compound, space group, method, theoretical least direct gap [eV]
Na2LiPdF6, "P2_1/c, no. 14", hybrid DFT (HSE06), 2.80